Computed values

Boltzmann equation in r2SCAN+U+rVV10 predicts that V2BrClF4 (P2/m) (temperature: 300) has an average phonon linewidth-to-frequency ratio at 300 K from r2SCAN+U+vdW of 3.2 % and a relative contribution of phonon coherences to the lattice thermal conductivity at 300 K (BTE, r2SCAN+U) of 8.87 %.

Boltzmann equation in r2SCAN+U+rVV10 predicts that NbMoF8 (Cmmm) (temperature: 300) has an average phonon linewidth-to-frequency ratio at 300 K from r2SCAN+U+vdW of 4.0 % and a relative contribution of phonon coherences to the lattice thermal conductivity at 300 K (BTE, r2SCAN+U) of 15.49 %.